## diamond cubic Si in Fd-3m, Al on Si's site next to Au on Si's site, charge 0, spin 1, about C3v symmetry, nucleus: Al with 3 Si at 2.43 Å and 1 Au at 2.56 Å, part of the defect, 2.56 Å from the atom with the most spin
DFT-HSE06 results
remark: the ground state is unsure; the isotropic part lacks core polarization
²⁷Al principal hyperfine constant A_ii (smallest in magnitude): -10.9 MHz
intermediate-magnitude principal value of the ²⁷Al hyperfine tensor: -10.9 MHz
largest-magnitude principal value of the ²⁷Al hyperfine tensor: -12.1 MHz

## amorphous Ga-Zn-O with Ga:Zn = 5:1, O atom (bonded to 2 Ga and 1 Zn; 3.29 Å from the defect) at an O vacancy with one H 2.4 Å away (charge -1; as H on metal; the missing O was bonded to 2 Ga and 1 Zn; the metals nearest to the vacant site are Ga at 1.5 Å, Zn at 1.7 Å, Ga at 2.1 Å, Ga at 2.6 Å and Ga at 2.9 Å)
DFT-r2SCAN results
remark: such values missed their lab check; a learned potential made the glass; metals trap two of the electrons
NQCC C_Q for ¹⁷O: 5.63 MHz
EFG asymmetry parameter η: 0.22

## cubic Ir in Fm-3m, Cl-O pair (Cl off-centre on a vacant Ir site and O off-centre on a vacant Ir site), 108-atom supercell, d(Cl–O) = 4.36 Å, site separation 4.72 Å, no common host neighbours, Cl coordinated by 3 Ir, O by 3 Ir
DFT-r2SCAN results
remark: this method missed its lab check on indium's pairs in Cu and Ag; may include binding to the vacancies beside the guests; the interaction reaches far, so further shells and periodic images may matter
binding energy (positive for attraction): 0.150 eV

## orthorhombic HfO2 in Pca2_1, Zr-for-Hf substitution next to a vacant O site, charge +1, spin 1/2, on the O site with 3 Hf at a mean 2.10 Å, about C1 symmetry, nucleus: Hf with 6 O at 2.03 to 2.18 Å, 3.88 Å from the atom with the most spin
DD-PBE0 on HSE06 geometries results
remark: the electron may be partly the host's own; the isotropic part lacks core polarization
isotropic hyperfine coupling constant of ¹⁷⁷Hf: 96.4 MHz
axial part (A∥ − A_iso)/2 of the ¹⁷⁷Hf hyperfine tensor: 7.86 MHz

## bare Cu(111), F atom (bonded to P; one of 3 alike) of intact adsorbed PF3, coverage 1.14 per nm²
PBEsol ΔSCF on r2SCAN+rVV10 geometries results
remark: not checked against measurements
F 1s binding energy shift relative to F bonded to P in gas-phase PF3 (work function of the adsorbate-free surface added): -2.14 eV

## hexagonal TaSi2 in P6_222, Cl trapped at a vacancy of Ta, Cl coordination: 5 Si + 1 Ta
DFT-r2SCAN results
remark: not checked against measurements
interstitial Cl–vacancy binding energy without zero-point correction (positive = attractive): 4.17 eV
interstitial Cl–vacancy binding energy including zero-point energy (positive = attractive): 4.17 eV

## β-Si3N4(0001) with a mixed termination of 6.0 NH2 nm⁻² and 6.0 NH nm⁻², etch step (*N)2(*NH)SiF + HF(g) → (*N)2SiF2···*NH2 (HF adding across the Si-N back bond (to *NH); biaxially strained by -4%), lateral cell size: 1.38 nm²
transition-state theory on rev-vdW-DF2//r2SCAN+rVV10 results
remark: r2SCAN+rVV10 missed its lab check on barriers; a lower path may exist
log10 k (k in s⁻¹, reaction from the adsorbed state, 25 °C): -16.6
log10 k (k in s⁻¹, reaction from the adsorbed state, 250 °C): -4.1
log10 k (k in s⁻¹, reaction from the adsorbed state, 600 °C): 2.5

## hydroxylated wurtzite ZnO(0001), with 5.6 bridging OH per nm², surface O atom (bonded to H and Zn, and to Sn of the adsorbate; 0.7 Å above the adsorbate-free surface's top heavy atom) beside the adsorbed product of the step O-H* + Sn(OMe)4 → O-Sn(OMe)3* + MeOH, coverage 0.92 per nm²
HSE06 ΔSCF on r2SCAN+rVV10 geometries results
remark: its lab check passed, but had no case like this; the slab has an unscreened polarization field; the slab's own field lowers the top's lines by roughly 0.2 eV against the substrate's; the product may have lower forms
E_B(O 1s) (adsorbate-free surface E_vac = 0, calibrated to one experimental line): 535.27 eV
O 1s BE shift from the substrate signal: 2.16 eV